ε-GaSe(0001) with a GaP(111)B overlayer by r2SCAN+rVV10 → work of interfacial separation 0.38 J/m², minimum atom–atom distance between film and substrate 2.54 angstrom, interfacial dipole 0.85 eV
Sb2Te3(0001) with a TiAlN2(001) [rock salt (100)] overlayer by r2SCAN+rVV10 (remark: this method failed a lab check: work of separation) → work of interfacial separation 0.94 J/m²
Cu2ZnSnSe4(100) with a Sb2S3(100) overlayer by r2SCAN+rVV10 → work of interfacial separation 0.49 J/m², minimum atom–atom distance between film and substrate 2.22 angstrom, interfacial dipole -0.26 eV
GeSe(100) with a cubic ZrO2(110) overlayer by r2SCAN+rVV10 → work of interfacial separation 0.83 J/m², minimum atom–atom distance between film and substrate 1.83 angstrom, interfacial dipole -1.70 eV